Relaxed structures from a DFT study of interstitial H near the interface of amorphous ZrO2 on amorphous Al2O3

They can include metastable forms and reference structures, such as a clean host or a free molecule. Learned potentials proposed many of the starting structures, and made any amorphous part.

A periodic cell (Al52O158Zr40), relaxed in r2SCAN:
250
Lattice="11 0 0 0 11 0 0 0 23.5601" pbc="T T T"
O 0.734 4.521 0.135
Zr 0.035 6.545 0.228
Zr 1.162 9.498 0.286
Zr 4.645 2.238 0.407
O 2.372 0.157 0.513
O 9.617 3.093 0.533
O 3.874 5.383 0.51
O 6.95 7.205 0.523
Zr 8.129 1.782 0.791
Zr 7.931 8.906 1.037
O 8.776 10.867 0.959
O 9.837 8.095 1.065
Zr 4.464 10.017 1.067
O 4.349 7.766 1.448
O 1.374 7.669 1.468
O 0.881 1.93 1.626
O 7.46 4.967 1.577
O 6.303 9.898 1.817
Zr 5.423 5.76 1.907
O 4.337 1.037 1.989
O 5.03 3.628 2.022
O 10.203 5.71 2.111
Zr 0.026 3.774 2.176
O 0.599 9.984 2.251
O 6.993 1.516 2.543
O 3.212 9.823 2.684
Zr 2.058 0.609 2.752
Zr 10.648 8.238 2.946
O 1.676 4.317 3.043
O 8.478 9.065 3.099
Zr 2.975 7.875 3.268
Zr 8.377 5.344 3.358
O 3.961 6.101 3.385
O 6.702 6.702 3.362
Zr 5.22 2.326 3.571
O 9.556 3.598 3.641
Zr 7.355 10.757 3.625
O 1.18 7.112 3.96
O 3.318 1.573 4.116
O 9.086 0.748 4.174
O 6.986 3.905 4.193
O 9.419 7.011 4.317
O 0.994 0.754 4.473
O 5.989 9.503 4.48
Zr 2.751 4.867 4.608
O 4.472 3.829 4.732
Zr 7.482 7.92 4.878
O 10.907 9.06 4.886
Zr 8.378 2.512 5.032
O 6.532 1.371 5.096
O 3.408 8.34 5.167
Zr 10.393 10.874 5.53
O 1.777 3.349 5.632
O 8.402 9.715 5.638
O 7.564 5.979 5.699
Zr 0.113 7.157 5.801
Zr 2.371 1.385 5.992
Zr 5.895 4.712 6.001
O 1.701 5.861 6.106
Zr 4.77 9.398 6.192
O 4.195 0.38 6.293
O 10.05 1.976 6.296
O 10.232 5.387 6.418
O 4.218 5.864 6.471
O 6.482 8.258 6.648
O 7.753 3.503 6.706
O 1.329 10.849 6.785
O 4.919 3.21 7.2
Zr 0.726 4.124 7.216
O 1.051 8.032 7.393
Zr 5.77 1.351 7.503
Zr 8.488 5.336 7.588
Zr 7.858 9.55 7.638
O 9.942 10.428 7.565
O 7.79 0.776 7.658
Zr 2.904 6.858 7.668
O 8.981 7.544 7.844
O 1.597 2.339 7.919
O 6.435 5.288 7.994
O 3.72 8.718 7.98
O 5.842 10.284 7.97
Zr 9.531 1.606 8.274
O 10.006 3.752 8.422
Zr 0.748 9.834 8.44
O 1.573 5.429 8.524
O 3.983 0.978 8.875
Zr 5.097 4.196 9.035
O 6.173 2.391 9.267
O 4.104 6.053 9.427
O 0.007 0.737 9.519
O 8.606 5.6 9.613
O 8.452 9.497 9.626
Zr 4.306 10.034 9.561
Zr 2.242 1.764 9.788
O 3.219 3.638 9.782
O 2.187 10.416 9.83
Zr 9.419 7.515 9.952
O 0.069 8.709 10.046
O 8.939 2.189 10.134
O 5.806 8.502 10.169
O 2.289 7.408 10.287
Zr 2.126 5.344 10.498
Zr 9.611 4.078 10.636
O 0.819 3.728 10.651
O 5.779 10.969 10.732
O 5.604 4.067 11.082
O 10.647 6.093 11.106
Zr 4.499 7.268 11.086
Zr 5.622 1.911 11.171
Zr 7.264 9.678 11.241
Zr 10.168 0.852 11.471
O 3.694 1.616 11.463
O 3.682 9.109 11.469
O 8.407 7.883 11.627
Zr 1.561 8.954 11.577
O 1.278 1.441 11.766
O 8.177 0.415 11.976
O 8.253 4.48 12.171
O 3.249 5.919 12.207
O 6.165 6.577 12.235
O 10.174 2.734 12.283
Al 6.529 4.845 12.305
O 10.93 10.105 12.31
Al 0.88 3.182 12.377
Al 2.727 1.23 12.926
Al 10.776 6.299 12.879
O 6.453 2.158 12.995
O 1.143 7.47 13.033
O 0.68 4.797 13.221
Al 7.537 7.379 13.152
O 6.959 9.134 13.215
O 2.106 10.473 13.408
O 2.224 2.916 13.547
Al 8.105 1.376 13.559
O 9.108 6.352 13.706
O 4.24 0.653 13.835
Al 2.75 6.6 13.813
O 9.808 0.752 13.875
O 6.623 4.645 14.07
O 3.555 8.199 14.147
Al 0.308 10.681 14.073
Al 8.411 4.584 14.158
Al 5.604 1.545 14.444
Al 3.573 10.022 14.441
O 8.654 2.852 14.482
O 4.377 5.873 14.663
O 7.019 0.496 14.759
Al 1.527 4.097 14.849
O 6.767 7.327 14.924
Al 6.849 9.726 14.88
O 0.86 1.212 15.065
Al 10.23 2.139 15.096
Al 4.906 7.544 15.187
Al 5.394 4.627 15.319
O 1.944 5.842 15.265
O 10.815 9.663 15.437
O 10.836 3.849 15.507
O 5.173 9.508 15.46
O 5.206 2.832 15.594
O 8.226 9.191 15.85
O 8.429 5.23 15.975
O 3.043 10.796 15.965
Al 8.206 7.319 16.081
Al 2.17 1.34 16.234
O 2.38 3.195 16.177
O 9.976 7.098 16.406
O 9.655 1.236 16.506
Al 10.242 5.203 16.627
Al 9.328 10.436 16.567
Al 0.041 8.476 16.731
O 4.294 7.36 16.848
Al 2.253 6.271 17.005
O 5.835 4.905 17.068
Al 4.32 10.305 17.188
Al 5.493 2.411 17.358
O 1.615 7.938 17.369
O 5.279 0.734 17.465
Al 7.623 4.687 17.509
O 7.239 2.867 17.561
O 0.7 5.538 17.577
Al 8.524 1.685 17.744
O 7.348 7.153 17.659
O 8.005 0.013 17.787
O 2.427 1.548 17.945
O 10.327 9.712 17.869
Al 2.494 3.391 17.973
Al 5.603 7.619 17.983
O 9.557 4.377 18.108
O 3.16 5.182 18.086
O 5.516 9.34 18.193
O 2.957 10.081 18.417
O 4.364 3.159 18.582
Al 4.865 4.977 18.629
Al 2.1 8.676 18.906
Al 6.865 10.257 18.851
O 1.122 3.569 19.148
O 9.182 2.035 19.311
Al 0.111 5.084 19.255
O 7.6 5.144 19.251
O 5.287 6.585 19.34
Al 8.03 6.975 19.422
Al 2.629 0.521 19.457
Al 10.627 10.378 19.512
O 7.686 8.868 19.623
O 9.76 6.845 19.664
O 0.811 0.633 19.764
Al 8.783 3.828 19.751
O 0.656 8.989 19.89
O 6.667 0.425 20.236
O 3.019 7.922 20.188
O 1.091 6.226 20.28
Al 0.925 2.317 20.384
O 5.291 4.431 20.428
O 2.69 2.02 20.478
Al 3.923 3.225 20.593
Al 8.256 1.254 20.672
O 10.2 4.231 20.75
Al 10.988 7.564 20.666
O 9.415 10.773 20.702
O 3.704 10.663 20.775
O 7.729 3.008 20.917
Al 2.68 6.321 21.046
Al 5.764 6.069 21.105
O 7.276 6.993 21.125
Al 7.243 8.73 21.322
Al 3.958 8.917 21.345
Al 5.261 0.295 21.424
O 2.953 4.548 21.379
O 5.016 2.225 21.606
O 5.651 9.383 21.619
Al 6.354 3.449 21.811
O 4.386 6.951 21.892
O 0.428 2.437 22.103
O 8.385 1.137 22.433
O 0.103 8.079 22.378
O 6.434 5.067 22.51
Al 10.331 3.867 22.562
O 8.323 9.252 22.576
Al 9.386 10.695 22.567
O 2.04 6.414 22.78
O 9.405 5.516 22.951
O 3.171 8.903 23.047
O 0.093 10.973 23.015
O 5.129 0.335 23.22
Al 2.508 4.563 23.151
Al 1.275 1.529 23.448
O 2.769 2.79 23.449
O 6.569 2.736 23.495
Al 7.731 5.721 23.501
Al 3.555 7.105 23.52

A periodic cell (Al104HO316Zr80, charge +1), relaxed in HSE06:
501
Lattice="11 11 0 -11 11 0 0 0 23.5601" pbc="T T T"
O 0.725 4.503 0.134
Al 3.287 18.153 0.107
O 0.729 15.52 0.152
Zr 0.043 17.56 0.169
Zr 0.01 6.511 0.263
O -4.105 7.249 0.348
Zr 1.196 9.502 0.259
Zr 4.626 13.199 0.413
Zr -6.351 13.26 0.418
Zr 1.112 20.459 0.389
O -1.393 3.055 0.529
O 3.897 5.342 0.496
O 7.105 7.233 0.498
O 2.364 11.18 0.497
O -1.394 14.105 0.518
O -8.681 11.127 0.587
O 3.757 16.427 0.565
Zr -2.866 12.804 0.766
Zr 8.102 12.783 0.782
O -2.18 10.873 0.928
Zr 8.053 8.875 1.04
Zr -3.006 9.049 1.047
O -1.317 7.927 1.137
Zr -6.544 10.021 1.065
Zr 4.471 9.992 1.053
O -0.898 19.272 1.064
O 1.674 18.563 1.258
O -6.613 7.783 1.443
O 8.542 10.929 1.407
O 1.277 7.695 1.454
O 4.336 7.706 1.454
O -3.593 5.053 1.554
O 0.886 12.968 1.623
O -3.556 15.977 1.601
O 0.863 1.894 1.673
O 6.291 9.744 1.734
O -4.685 9.909 1.783
Zr -5.701 5.714 1.953
Zr 5.39 5.716 1.96
O 4.347 12.003 1.99
O -6.662 12.07 1.986
O -5.966 14.628 2.047
O 4.976 14.627 1.998
O -0.817 5.608 2.091
O -0.763 16.851 2.115
Zr -0.012 3.73 2.212
O 0.542 10.009 2.179
Zr 0.04 14.831 2.161
O 0.758 20.806 2.385
O -4.001 12.515 2.502
O 3.147 9.789 2.604
O 6.944 12.609 2.574
O -7.677 9.869 2.724
Zr 2.036 11.611 2.725
Zr -8.928 11.573 2.786
Zr -0.363 8.294 2.934
O 1.627 4.297 3.083
O 8.493 8.932 3.103
O -2.501 9.152 3.094
O 1.621 15.324 3.111
Zr -0.329 19.054 3.079
Zr -2.654 5.362 3.347
O -4.284 6.758 3.299
Zr 2.975 7.857 3.251
Zr 3.002 18.931 3.283
O 3.918 6.061 3.385
O 6.667 6.676 3.389
Zr 7.431 10.767 3.357
Zr -2.675 16.346 3.402
O 3.956 17.131 3.42
O -1.513 3.565 3.629
Zr -5.785 13.307 3.579
Zr 5.165 13.365 3.612
O -1.466 14.621 3.577
Zr -3.661 10.8 3.653
O 1.174 7.176 3.932
O 1.284 18.07 3.881
O -7.69 12.562 4.131
O 3.278 12.576 4.088
O -1.918 11.768 4.162
O -4.002 14.912 4.205
O 6.952 14.97 4.182
O -1.589 7.022 4.271
O 8.991 11.675 4.28
O 0.972 11.737 4.438
O -1.591 17.955 4.392
O -5.002 9.529 4.475
O 6.121 9.632 4.483
O -10.015 11.712 4.487
Zr 2.753 4.806 4.608
O -6.51 14.807 4.743
O 4.415 14.902 4.698
Zr 2.671 15.987 4.66
Zr -3.523 7.951 4.835
Zr 7.484 7.95 4.895
O -0.118 9.062 4.877
O -4.447 12.376 5.037
Zr -2.589 13.523 5.003
Zr 8.317 13.513 5.05
O -0.057 19.956 4.963
O 3.507 8.383 5.078
O -7.553 8.382 5.169
O 6.411 12.561 5.197
Zr -0.634 10.872 5.529
O -2.606 9.742 5.629
Zr 10.405 10.816 5.552
O 1.776 3.333 5.655
O -3.464 6.026 5.662
O 8.572 9.524 5.731
O 1.825 14.394 5.671
O -3.453 16.984 5.725
Zr 0.144 7.169 5.771
Zr 2.316 12.389 5.949
Zr -8.646 12.369 6.002
Zr -5.088 15.697 6.02
Zr 5.852 15.754 5.974
O 1.737 5.874 6.061
Zr 4.795 9.461 6.149
Zr -0.111 18.151 6.106
Zr -6.216 9.412 6.207
O 1.586 16.933 6.171
O -0.979 1.956 6.275
O -6.813 11.398 6.329
O 4.125 11.41 6.29
O -0.975 12.929 6.294
O -0.781 16.152 6.296
O -0.735 5.437 6.442
O 4.135 16.879 6.448
O 4.248 5.859 6.488
O -4.506 8.285 6.615
O -3.214 3.586 6.673
O 6.5 8.339 6.652
O -3.25 14.462 6.681
O -9.709 10.861 6.799
O 1.272 10.859 6.754
Zr 0.752 4.147 7.226
O -6.043 14.213 7.229
O 4.907 14.28 7.188
Zr 0.743 15.109 7.24
O 1.09 8.041 7.349
Zr 5.725 12.424 7.447
Zr -2.525 5.396 7.539
O 1.104 19.101 7.464
Zr 2.945 6.866 7.644
Zr -3.142 9.547 7.63
Zr 7.811 9.74 7.587
O -1.078 10.416 7.558
O 9.925 10.496 7.609
O 7.775 11.845 7.608
Zr -5.243 12.346 7.567
Zr -2.456 16.226 7.557
O -3.226 11.767 7.691
Zr 2.865 17.891 7.683
O -1.556 18.248 7.687
O -2.043 7.563 7.842
O 1.623 2.345 7.924
O -4.584 5.332 7.95
O 3.77 8.727 7.925
O 5.815 10.367 7.911
O 1.587 13.303 7.913
O -7.238 8.709 7.988
O -5.156 10.276 7.983
O -4.512 16.254 7.995
Zr -1.43 1.645 8.254
Zr -1.473 12.569 8.276
O -0.934 3.746 8.407
Zr 0.738 9.836 8.418
O -0.987 14.713 8.428
O 1.631 5.443 8.495
O 1.561 16.432 8.544
Zr 0.742 20.881 8.485
O -6.983 11.974 8.917
O 4.011 12.005 8.9
Zr -5.853 15.21 9.05
Zr 5.117 15.237 9.021
O 6.172 13.43 9.214
O -4.813 13.394 9.292
O 4.142 6.057 9.439
O 4.1 17.053 9.441
O 0.032 0.768 9.52
O 8.368 9.245 9.464
Zr 4.319 10.044 9.533
O -0.015 11.691 9.513
O -2.369 5.595 9.557
O -2.569 9.468 9.619
Zr -6.677 10.014 9.571
O -2.378 16.567 9.583
O 3.259 3.638 9.755
O -8.798 10.42 9.824
O 2.2 10.412 9.761
Zr -8.722 12.783 9.792
Zr 2.263 12.764 9.775
O 3.244 14.628 9.764
Zr -1.589 7.513 9.945
Zr -1.522 18.427 9.925
O 0.081 8.684 10.011
O -2.029 2.204 10.111
O -2.036 13.169 10.133
O 0.057 19.716 10.053
O -5.209 8.504 10.19
O 5.773 8.518 10.168
O 2.324 7.396 10.285
O 2.282 18.388 10.291
Zr 2.201 5.333 10.462
Zr 2.159 16.323 10.488
Zr -1.368 4.098 10.616
O 0.842 14.726 10.643
Zr -1.382 15.047 10.637
O 0.866 3.771 10.654
O 5.847 10.968 10.669
O -5.22 10.959 10.755
O -0.396 6.095 11.107
Zr -6.508 7.263 11.093
Zr 4.489 7.293 11.097
Zr 5.596 12.904 11.092
O -5.39 15.047 11.091
O 5.619 15.059 11.056
O -0.358 17.069 11.104
Zr 7.297 9.631 11.183
Zr -3.733 9.665 11.24
Zr -5.383 12.9 11.174
O 3.664 9.133 11.433
Zr -0.787 0.885 11.462
O -7.335 9.093 11.459
Zr -0.815 11.839 11.465
O 3.695 12.584 11.453
O -7.303 12.65 11.47
O -2.598 7.874 11.613
Zr 1.561 8.94 11.552
O -2.542 18.865 11.589
Zr 1.563 19.935 11.574
O 1.287 12.428 11.736
O 1.303 1.468 11.751
O 8.251 11.338 11.911
O -2.793 11.381 11.966
O -2.733 4.486 12.133
O -0.8 2.762 12.244
O 3.263 5.909 12.195
O -4.835 6.566 12.217
O 6.182 6.568 12.206
O -2.744 15.462 12.156
O 3.257 16.916 12.199
Al -4.453 4.837 12.274
O -0.048 10.094 12.289
O -0.81 13.725 12.26
Al -4.465 15.837 12.3
O -0.018 21.133 12.284
Al 0.901 3.209 12.373
Al 0.892 14.169 12.362
Al -0.223 6.295 12.869
Al -8.264 12.24 12.927
Al 2.727 12.207 12.917
O 6.466 13.098 12.907
Al -0.212 17.276 12.875
O 1.151 7.465 13.002
O -4.524 13.128 12.978
O 1.143 18.46 13.019
Al -3.46 7.361 13.139
O 6.97 9.111 13.143
Al -3.433 18.359 13.109
O 0.683 4.805 13.239
O -4.028 9.115 13.206
O 0.695 15.781 13.21
O -8.876 10.493 13.422
O 2.113 10.452 13.4
Al -2.878 12.346 13.544
Al 8.118 12.346 13.495
O 2.221 13.89 13.533
O 2.213 2.911 13.566
O -1.892 6.341 13.704
O -1.884 17.327 13.685
Al 2.755 6.581 13.802
O 4.234 11.643 13.834
O -6.736 11.652 13.809
O 9.838 11.771 13.829
Al 2.76 17.588 13.806
O -1.168 11.742 13.851
O -4.363 4.633 14.036
Al -2.578 4.573 14.137
O -7.446 8.197 14.146
O 3.577 8.174 14.116
Al -10.671 10.691 14.056
Al 0.321 10.658 14.064
O -4.376 15.616 14.061
Al -2.585 15.559 14.139
O -2.345 2.836 14.429
Al -7.406 10.031 14.435
Al 3.585 10.004 14.431
Al -5.369 12.527 14.425
Al 5.624 12.527 14.387
O -2.334 13.828 14.462
O 4.395 16.868 14.639
O 4.39 5.846 14.667
O -3.967 11.467 14.747
O 7.034 11.465 14.689
Al 6.857 9.692 14.82
Al 1.533 15.07 14.836
Al 1.511 4.097 14.858
O -4.228 7.326 14.92
O 6.789 7.333 14.886
Al -4.14 9.693 14.872
O 0.849 1.205 15.094
Al -0.781 2.135 15.082
O 0.87 12.183 15.058
Al -0.756 13.117 15.079
Al -6.096 7.534 15.178
Al 4.921 7.524 15.168
O 1.962 16.814 15.245
O 1.951 5.841 15.264
Al -5.596 15.596 15.323
Al 5.411 15.62 15.288
O -5.822 9.502 15.448
O 5.189 9.491 15.42
O -0.189 9.642 15.427
O -0.181 20.653 15.392
O -0.178 3.842 15.513
O 5.235 13.822 15.54
O -0.16 14.828 15.486
O -5.769 13.779 15.619
O 8.234 9.185 15.807
O -2.776 9.173 15.867
O -2.571 5.212 15.979
O -7.896 10.848 15.958
O 3.05 10.759 15.962
O -2.565 16.215 15.959
Al -2.793 7.3 16.083
Al -2.783 18.315 16.057
O 2.377 3.202 16.182
Al 2.181 12.308 16.221
Al -8.822 12.357 16.231
O 2.385 14.16 16.162
O -1.025 7.084 16.416
O -1.015 18.088 16.369
Al 9.32 10.429 16.527
O -1.333 12.219 16.491
O 9.615 12.23 16.479
Al -0.763 5.195 16.639
Al -1.669 10.422 16.57
Al -0.759 16.185 16.6
Al 0.045 8.463 16.725
Al 0.054 19.465 16.681
O -6.71 7.321 16.83
O 4.329 7.364 16.833
Al 2.251 6.256 17.004
Al 2.253 17.246 16.983
O -5.142 15.895 17.058
O 5.825 15.878 17.052
Al -6.676 10.306 17.195
Al 4.334 10.298 17.181
Al 5.491 13.415 17.311
O 1.62 18.919 17.343
O 1.615 7.92 17.378
O 5.271 11.742 17.424
Al -5.476 13.371 17.386
Al -3.389 4.699 17.52
O 7.232 13.871 17.541
Al -3.36 15.67 17.499
O 0.698 16.51 17.541
O 0.708 5.519 17.581
O -5.642 11.679 17.613
O -3.741 13.852 17.565
O -3.628 18.168 17.647
O -3.665 7.098 17.658
Al -2.442 12.685 17.739
Al 8.491 12.669 17.73
O -2.974 11.02 17.792
O 8.01 10.989 17.781
O -0.653 20.712 17.806
O -0.653 9.703 17.861
O -8.52 12.547 17.939
O 2.421 12.52 17.934
Al 2.53 3.389 17.971
Al -5.41 7.582 17.969
Al 5.629 7.625 17.966
Al 2.488 14.363 17.955
O -1.427 4.399 18.141
O 3.18 5.18 18.079
O -1.444 15.359 18.09
O 3.149 16.147 18.057
O -5.512 9.296 18.16
O 5.543 9.347 18.19
O -8.053 10.074 18.395
O 2.971 10.054 18.421
Al 4.888 4.981 18.616
O 4.362 14.138 18.564
O -6.606 14.161 18.576
Al 4.845 15.945 18.602
Al -4.217 10.318 18.783
Al 2.098 8.659 18.917
Al 6.897 10.236 18.87
Al 2.123 19.65 18.884
O 1.119 14.545 19.134
O 1.166 3.552 19.155
O -3.392 16.14 19.238
Al 0.118 16.068 19.222
O -1.886 2.053 19.303
Al 0.138 5.042 19.255
O -3.403 5.13 19.275
O -5.755 6.548 19.325
O 5.318 6.59 19.327
O -1.806 13.033 19.315
Al -3.002 6.988 19.432
Al -8.341 11.51 19.45
Al 2.635 11.498 19.446
Al -2.957 17.968 19.413
Al -0.319 21.381 19.413
Al -0.365 10.361 19.5
O -3.385 8.895 19.566
O -1.226 17.82 19.629
O -1.292 6.891 19.733
O 7.713 8.862 19.653
O -10.163 11.64 19.743
Al -2.211 14.823 19.745
Al -2.211 3.831 19.77
O 0.82 11.612 19.765
O 0.664 19.983 19.839
O 0.655 8.974 19.908
O 3.012 7.901 20.204
O 1.132 17.226 20.185
O 3.033 18.926 20.188
O 1.067 6.218 20.296
O -4.342 11.397 20.267
O 6.686 11.417 20.253
Al 0.967 2.311 20.401
Al 0.938 13.297 20.372
O -5.714 15.443 20.429
O 5.31 15.4 20.415
O -8.277 13.003 20.479
O 2.7 12.996 20.463
O 9.443 10.793 20.573
Al -7.069 14.231 20.598
Al 3.933 14.199 20.572
Al 0.017 18.539 20.603
O -0.762 4.187 20.749
Al -0.03 7.56 20.7
O -1.589 10.763 20.673
Al -2.753 12.246 20.656
Al 8.246 12.269 20.691
O -0.798 15.237 20.744
O -7.275 10.636 20.76
O 3.722 10.635 20.77
O -3.28 13.999 20.896
O 7.798 14.014 21.028
Al 2.7 17.312 21.017
Al -5.289 6.07 21.085
Al 5.785 6.07 21.092
Al 2.661 6.307 21.059
O -3.802 7.046 21.113
O -3.7 17.988 21.122
Al -3.762 8.804 21.264
Al 3.981 8.893 21.342
O 2.942 4.536 21.388
Al 7.271 8.716 21.354
Al -7.05 8.887 21.393
Al -5.755 11.293 21.445
Al 5.266 11.276 21.426
O 2.985 15.533 21.354
O 5.675 9.367 21.629
O -5.981 13.243 21.621
O 5.025 13.204 21.594
O -5.357 9.377 21.717
Al 6.339 14.447 21.801
Al -4.639 14.454 21.805
O 4.402 6.942 21.884
O -6.644 6.959 21.944
O 0.441 2.389 22.12
O 0.441 13.444 22.093
Al 9.512 10.633 22.32
O 0.06 19.046 22.309
O 0.087 8.064 22.428
O -2.589 12.142 22.422
O -4.592 5.072 22.496
Al -1.585 10.7 22.51
O 8.434 12.007 22.479
O -4.54 16.07 22.501
Al -0.658 3.835 22.566
O -2.677 9.272 22.555
O 8.39 9.294 22.591
Al -0.661 14.865 22.552
O 1.966 17.354 22.672
O 2.048 6.402 22.805
O -1.605 5.478 22.935
O 0.114 10.954 22.98
O -1.577 16.508 22.963
O -7.883 8.933 23.058
O 3.198 8.889 23.057
Al 2.498 15.559 23.117
O 0.042 21.936 23.088
Al 2.501 4.544 23.16
O 5.12 11.318 23.218
O -5.923 11.368 23.231
H -4.781 7.464 23.253
Al 1.276 12.546 23.446
O 2.782 13.793 23.432
Al 1.271 1.519 23.504
O 2.763 2.771 23.477
Al -3.267 5.654 23.475
Al 3.585 7.067 23.507
O -4.42 13.74 23.492
O 6.546 13.718 23.492
Al -3.251 16.687 23.52
